Formula	Method	Result
ScAlN2(010) [wurtzite (10-10)] with a LaTe(100) overlayer	r2SCAN+rVV10	d_min (film–substrate) 2.64 angstrom; dipole potential step across the interface 0.94 eV
R-3 Pd20Te7(10-11) on P63mc AlN(10-10)	r2SCAN+rVV10	d_min (film–substrate) 2.11 angstrom; dipole potential step across the interface 0.48 eV
SiC(100) (F-43m) with a hexagonal CdS(10-10) overlayer	r2SCAN+rVV10	d_min (film–substrate) 1.78 angstrom
Pnma SrRuO3(010) on Cmcm CrB(010)	r2SCAN+rVV10	d_min (film–substrate) 1.79 angstrom